Computed values

formula	symmetry	functional	result
Sr3CdIrO6	R-3c	DFT-r2SCAN	rms displacement at 298 K (Sr, c) 0.079 Å; rms displacement at 298 K (Sr, perpendicular to c) 0.078 Å; rms displacement at 298 K (Cd, c) 0.063 Å; rms displacement at 298 K (Cd, perpendicular to c) 0.090 Å; rms displacement at 298 K (Ir, c) 0.054 Å; rms displacement at 298 K (Ir, perpendicular to c) 0.059 Å
La3Si2O8Cl	C2/c	DFT-r2SCAN	rms displacement at 298 K (O, a) 0.100 Å; rms displacement at 298 K (O, b) 0.089 Å; rms displacement at 298 K (O, c) 0.086 Å; rms displacement at 298 K (Cl, a) 0.111 Å; rms displacement at 298 K (Cl, b) 0.111 Å; rms displacement at 298 K (Cl, c) 0.283 Å
terbium metaborate	Pbcn	DFT-r2SCAN	rms displacement at 298 K (Tb, a) 0.078 Å; rms displacement at 298 K (Tb, b) 0.064 Å; rms displacement at 298 K (Tb, c) 0.058 Å; rms displacement at 298 K (B, a) 0.067 Å; rms displacement at 298 K (B, b) 0.074 Å; rms displacement at 298 K (B, c) 0.063 Å
CZTS	P-42c	DFT-r2SCAN	rms displacement at 298 K (Cu, c) 0.123 Å; rms displacement at 298 K (Cu, perpendicular to c) 0.124 Å; rms displacement at 298 K (Zn, c) 0.107 Å; rms displacement at 298 K (Zn, perpendicular to c) 0.107 Å; rms displacement at 298 K (Sn, c) 0.090 Å; rms displacement at 298 K (Sn, perpendicular to c) 0.091 Å
Cu2HgGeSeS3	Cm	DFT-r2SCAN	rms displacement at 298 K (S, a) 0.099 Å; rms displacement at 298 K (S, b) 0.102 Å; rms displacement at 298 K (S, c) 0.100 Å
lutetium nickelate	P21/c	r2SCAN+U	rms displacement at 298 K (O, a) 0.073 Å; rms displacement at 298 K (O, b) 0.071 Å; rms displacement at 298 K (O, c) 0.074 Å
ordered PbZr0.5Ti0.5O3	P4mm	DFT-r2SCAN	rms displacement at 298 K (Pb, c) 0.088 Å; rms displacement at 298 K (Pb, perpendicular to c) 0.125 Å; rms displacement at 298 K (Zr, c) 0.070 Å; rms displacement at 298 K (Zr, perpendicular to c) 0.063 Å; rms displacement at 298 K (Ti, c) 0.081 Å; rms displacement at 298 K (Ti, perpendicular to c) 0.067 Å
Mn2(HPO3)F2	Pnma	r2SCAN+U	rms displacement at 298 K (Mn, a) 0.086 Å; rms displacement at 298 K (Mn, b) 0.091 Å; rms displacement at 298 K (Mn, c) 0.092 Å; rms displacement at 298 K (H, a) 0.171 Å; rms displacement at 298 K (H, b) 0.169 Å; rms displacement at 298 K (H, c) 0.136 Å
CuCo2(AsO4)2	P-1	r2SCAN+U	rms displacement at 298 K (As, a) 0.068 Å; rms displacement at 298 K (As, b) 0.077 Å; rms displacement at 298 K (As, c) 0.079 Å; rms displacement at 298 K (O, a) 0.094 Å; rms displacement at 298 K (O, b) 0.098 Å; rms displacement at 298 K (O, c) 0.106 Å
ordered Hg0.25Zn0.75S	Pmn21	DFT-r2SCAN	rms displacement at 298 K (Hg, a) 0.135 Å; rms displacement at 298 K (Hg, b) 0.138 Å; rms displacement at 298 K (Hg, c) 0.135 Å; rms displacement at 298 K (Zn, a) 0.109 Å; rms displacement at 298 K (Zn, b) 0.109 Å; rms displacement at 298 K (Zn, c) 0.109 Å
InVF4	C2/c	r2SCAN+U	rms displacement at 298 K (In, a) 0.160 Å; rms displacement at 298 K (In, b) 0.138 Å; rms displacement at 298 K (In, c) 0.199 Å; rms displacement at 298 K (V, a) 0.093 Å; rms displacement at 298 K (V, b) 0.080 Å; rms displacement at 298 K (V, c) 0.080 Å
Ca4BiNTe	Cmcm	r2SCAN+rVV10	rms displacement at 298 K (Ca, a) 0.100 Å; rms displacement at 298 K (Ca, b) 0.099 Å; rms displacement at 298 K (Ca, c) 0.101 Å; rms displacement at 298 K (Bi, a) 0.094 Å; rms displacement at 298 K (Bi, b) 0.087 Å; rms displacement at 298 K (Bi, c) 0.094 Å